First-principles data

Cr4Ge3 [C2/m]; DFT-r2SCAN; largest atomic moment: 3.44 μB; magnetisation: 0.00 T; size of the spin polarisation at Fermi level: 0.00 %; lead of parallel spins over the best other order: -401.3 meV per magnetic atom
CrGeMoO6 [P-421m]; r²SCAN+U; largest atomic moment: 2.38 μB; magnetisation: 0.00 T; lead of parallel spins over the best other order: -1 meV per magnetic atom
DyMn3Si [P4/nmm]; DFT-r2SCAN (remark: 4f moments left out; the magnetic order is undecided); largest atomic moment: 3.69 μB; magnetisation: 0.46 T; size of the spin polarisation at Fermi level: 28 %
Nb6Mn6Zn2GeSi3 [P-6]; DFT-r2SCAN; largest atomic moment: 3.35 μB; magnetisation: 0.72 T; size of the spin polarisation at Fermi level: 21 %; lead of parallel spins over the best other order: 35 meV per magnetic atom
SrCrSnAs2 [R-3m]; DFT-r2SCAN (remark: the magnetic order is undecided); largest atomic moment: 3.55 μB; magnetisation: 0.36 T; size of the spin polarisation at Fermi level: 96 %; lead of parallel spins over the best other order: 0.0 meV per magnetic atom
Mn3Co2Al3 [P4/mmm]; DFT-r2SCAN; largest atomic moment: 3.79 μB; magnetisation: 0.00 T; size of the spin polarisation at Fermi level: 0.00 %; lead of parallel spins over the best other order: -182.4 meV per magnetic atom
Co3Au [P63/mmc]; DFT-r2SCAN; largest atomic moment: 2.06 μB; magnetisation: 1.37 T; size of the spin polarisation at Fermi level: 56 %; lead of parallel spins over the best other order: 79 meV per magnetic atom
Nb2V5 [P6/mmm]; DFT-r2SCAN; largest atomic moment: 0.58 μB; magnetisation: 0.00 T; size of the spin polarisation at Fermi level: 0.00 %
NbFeNiAs [P42/mmc]; r²SCAN+rVV10; largest atomic moment: 2.69 μB; magnetisation: 0.00 T; size of the spin polarisation at Fermi level: 0.00 %; lead of parallel spins over the best other order: -75 meV per magnetic atom
TiAu6 [C2/m]; DFT-r2SCAN; largest atomic moment: 0.57 μB; magnetisation: 0.00 T; size of the spin polarisation at Fermi level: 0.00 %
Ti2CoNi [Pm-3m]; DFT-r2SCAN; largest atomic moment: 1.50 μB; magnetisation: 0.10 T; size of the spin polarisation at Fermi level: 2 %; lead of parallel spins over the best other order: 10 meV per magnetic atom
HfMnNiZn2Ge4 [Amm2]; DFT-r2SCAN; largest atomic moment: 3.90 μB; magnetisation: 0.01 T; size of the spin polarisation at Fermi level: 8 %; lead of parallel spins over the best other order: -40 meV per magnetic atom